Calculated properties

Task: estimate the DFT (r2SCAN) result for Vac_Sc[0] in Heusler Pd2ScSn in No. 225 (Sc-rich).
Answer: defect formation energy 2.60 eV